B20 CoSi (space group P213) by r2SCAN meta-GGA → shear modulus 132 GPa, elastic modulus (E) 337 GPa
rhombohedral CdF6Sn (space group R-3, No. 148) by r²SCAN+rVV10 → shear modulus 18 GPa, elastic modulus (E) 44 GPa
orthorhombic GaSbTeZn (space group Pmm2, No. 25) by r²SCAN+rVV10 → shear modulus 29 GPa, elastic modulus (E) 75 GPa
orthorhombic PdSe3Sr4 (space group Cmcm, No. 63) by r²SCAN+rVV10 → shear modulus 27 GPa, elastic modulus (E) 67 GPa
rhombohedral Os3RhTe8 (space group R-3, No. 148) by r2SCAN meta-GGA → shear modulus 88 GPa, elastic modulus (E) 214 GPa
rhombohedral Al2C2TaTi2 (space group R-3m, No. 166) by r2SCAN meta-GGA → shear modulus 45 GPa, elastic modulus (E) 124 GPa
tetragonal CoGeLa (space group P4/nmm, No. 129) by GGA-PBEsol → shear modulus 33 GPa, elastic modulus (E) 86 GPa
tetragonal Nb2SnTa (space group P4/nmm, No. 129) by r²SCAN+rVV10 → shear modulus 46 GPa, elastic modulus (E) 125 GPa
monoclinic CaHf3Lu2N6 (space group C2/m, No. 12) by r2SCAN meta-GGA → shear modulus 169 GPa, elastic modulus (E) 404 GPa
tetragonal CoNi2Pt (space group P4/mmm, No. 123) by r2SCAN meta-GGA → shear modulus 104 GPa, elastic modulus (E) 269 GPa
monoclinic ordered Cs2Mg0.75Cd2.25TeS3 (space group Pc, No. 7) by r²SCAN+rVV10 → shear modulus 11 GPa, elastic modulus (E) 29 GPa
rhombohedral AlGa3Mo (space group R-3m, No. 166) by r²SCAN+rVV10 → shear modulus 70 GPa, elastic modulus (E) 170 GPa
orthorhombic C2CsN34Si18Ta2W7 (space group Amm2, No. 38) by r2SCAN meta-GGA → shear modulus 45 GPa, elastic modulus (E) 112 GPa
monoclinic Ag2CuHf2NaO6 (space group C2/m, No. 12) by r2SCAN meta-GGA → shear modulus 34 GPa, elastic modulus (E) 92 GPa
rhombohedral ordered Sr0.5Ca0.5PbO3 (space group R3, No. 146) by r2SCAN meta-GGA → shear modulus 43 GPa, elastic modulus (E) 113 GPa
orthorhombic As2MgSn (space group Pna2_1, No. 33) by r²SCAN+rVV10 → shear modulus 24 GPa, elastic modulus (E) 62 GPa
Pt3Cu4 (space group R-3m) by r2SCAN meta-GGA → shear modulus 78 GPa, elastic modulus (E) 207 GPa
Mg2Ti3N2 (space group P-3m1) by r2SCAN meta-GGA → shear modulus 72 GPa, elastic modulus (E) 177 GPa
triclinic BGe15Nb31V (space group P1, No. 1) by r2SCAN meta-GGA → shear modulus 102 GPa, elastic modulus (E) 259 GPa
alpha-thorium dicarbide by r2SCAN meta-GGA → shear modulus 53 GPa, elastic modulus (E) 138 GPa
tetragonal Al4Cr31Rh5 (space group P4/mmm, No. 123) by r2SCAN meta-GGA → shear modulus 119 GPa, elastic modulus (E) 270 GPa
rhombohedral CaO6PbScTa (space group R3, No. 146) by r2SCAN meta-GGA → shear modulus 74 GPa, elastic modulus (E) 190 GPa
K2BiNbO6 (space group P23) by r2SCAN meta-GGA → shear modulus 32 GPa, elastic modulus (E) 84 GPa
monoclinic B4Ba2O11Sc2 (space group C2/c, No. 15) by r2SCAN meta-GGA → shear modulus 38 GPa, elastic modulus (E) 102 GPa
monoclinic ordered Mg0.8Zn0.2O (space group C2/m, No. 12) by r2SCAN meta-GGA → shear modulus 119 GPa, elastic modulus (E) 291 GPa
hexagonal GdIr3Sn2 (space group P6mm, No. 183) by r2SCAN meta-GGA → shear modulus 78 GPa, elastic modulus (E) 199 GPa
hexagonal gallium monophosphide by GGA-PBEsol → shear modulus 52 GPa, elastic modulus (E) 130 GPa; vs experiment: GaP (F-43m): shear modulus 56.5 GPa, Young's modulus 140 GPa
orthorhombic AlB2Co2 (space group Cmmm, No. 65) by r2SCAN meta-GGA → shear modulus 118 GPa, elastic modulus (E) 303 GPa
CuAlTe2 (space group I-42d) by r²SCAN+rVV10 → shear modulus 27 GPa, elastic modulus (E) 70 GPa
MnAl7Nb8O31F (space group P1) by r2SCAN meta-GGA → shear modulus 72 GPa, elastic modulus (E) 190 GPa
hexagonal H2NiSiTb (space group P6_3/mmc, No. 194) by r2SCAN meta-GGA → shear modulus 78 GPa, elastic modulus (E) 193 GPa
cubic InNi4Zr (space group F-43m, No. 216) by r2SCAN meta-GGA → shear modulus 74 GPa, elastic modulus (E) 196 GPa